Cd3HgSeTe3 (Amm2, No. 38) / PBEsol / lowest zone-centre optic mode frequency (negative when imaginary) 18.76 cm-1
BeZn3STe3 (R3m) / HSE06 / lowest zone-centre optic mode frequency (negative when imaginary) 64.91 cm-1